crystal  space group  system  method  remark  result
Ba2CaAu  P4/mmm  Zn substituting for Au, 1 in 8  r2SCAN+SOC  -  density of states within about 0.4 eV of the Fermi level 0.973 states/eV per atom
Cs₂CrF₆  Fm3̄m  (1 1 0) slab, film thickness 6.3 Å  r2SCAN  doubtful: the reference from which the result counts may be unsound  surface energy 0.09 J/m²
Ca2Pd6Sn  P-3  neutral Pd vacancy, 27-atom cell, from the pure elements  r2SCAN+D3(BJ)-ATM  -  formation energy 1.33 eV
HfZr₂MoC₄  R3m  (112̄0) slab, film thickness 8.1 Å  r2SCAN+SOC  -  density of states within about 0.2 eV of the Fermi level 0.285 states/eV per atom
MnFe₂Ni₃  P4/nmm  (1 0 0) slab, film thickness 5.2 Å  r2SCAN  -  work function 4.52 eV
NiAuSn₃  P2₁/c  (0 0 1) slab, film thickness 8.4 Å  N12  -  calculated band gap 0.00 eV
Sn5Ge4Si3  P3m1  Bi substituting for Si (next to 3 Ge and 1 Sn), 1 in 9  LDA  doubtful  net spin moment of the cell 0.287 μB; largest spin moment on one atom 0.010 μB
HfZrS₂Se₂  C2/m  sheet, 5 monolayers  HSE06+D3(BJ)  -  calculated smallest direct gap 1.458 eV; hole mass (harmonic mean over directions) 0.242 m_e
In₅P₃As₂  C2  (1 0 0) slab, film thickness 9.4 Å  r2SCAN  -  ionization potential 4.75 eV
CaAu₂Al  R3̄m  (112̄0) slab, film thickness 6.7 Å  r2SCAN+D3(BJ)-ATM  -  work function 3.09 eV
Zr₂RuPd  P4/mmm  -  HISS  -  density of states within about 0.4 eV of the Fermi level 0.619 states/eV per atom
Al2WO6  P-31m  neutral Al vacancy, 27-atom cell  LAK  -  calculated widest gap near the Fermi level 1.963 eV; calculated gap between filled and empty levels 0.000 eV